DFT-PBEsol gives the P_{As} defect in SrMn2As2 (space group P-3m1) (substitution level 1/12) (remark: not the ground state) an energy of substitution of -0.5 eV.

DFT-PBEsol predicts that ordered Hf0.5Zr0.5STe0.5Se0.5 (space group C2) has an average distance from Se to its 2 nearest neighbors of 2.517 Å and an average distance from Te to its 2 nearest neighbors of 2.731 Å.

DFT-HSE06 gives a slab model of the (001) surface of PbTe (thickness ≈ 10 Å, Cd substituted for the outermost Pb) a computed band gap E_g of 0.0 eV.

DFT-r2SCAN gives vanadium incorporated on the tungsten sublattice (next to 10 Si) in ordered WGe0.5Si1.5 (space group Cmmm) (substitution level 1/8) an average DOS within approximately ±0.4 eV of the Fermi level of 0.183 states/eV per atom.

DFT-PBE predicts that In4AsP3 (space group P-43m) has an atomic volume of 27 Å3/atom.

DFT-r2SCAN gives the FeMnSSe(11-20) surface (space group R3m) (5.2 Å thick layer) a computed band gap E_g of 0.0 eV.

DFT-r2SCAN gives the (001) surface of NiSbS (space group P213) (8.8 Å film) a ⟨d_NN⟩ of 2.362 Å, an extent of the slab's atomic coordinates along the surface normal of 7.528 Å and a shortest interatomic distance of 2.254 Å.

DFT (LDA) gives the neutral V_{Mg} defect (site 1 of 2) in ordered Mg0.5Cd0.25Hg0.25Te (space group Pm) (32-atom supercell, referenced to the pure elements) (remark: doubtful: it includes the strain energy of another functional's geometry) a defect formation energy of 4.2 eV.

DFT-r2SCAN predicts that Hf2NiPtGe2 (space group P-4m2) has an electron effective mass m* of 0.60 mₑ.

DFT-PBEsol gives the (010) surface of Ge5STe4 (space group Cm) (4.1 Å film) an ionisation energy of 4.4 eV.

DFT-PBEsol predicts that ordered Hg0.75Zn0.25Se0.5Te0.5 (space group Cm) has an atomic volume of 30 Å3/atom.

PBE+D3(BJ) gives C substituting for N (site 2 of 2) in beta-Si3N4 (space group P63/m) (6.25% C) a total spin magnetic moment of the cell of 1 Bohr magnetons and a max. atomic spin moment m_s of 0.760 Bohr magnetons.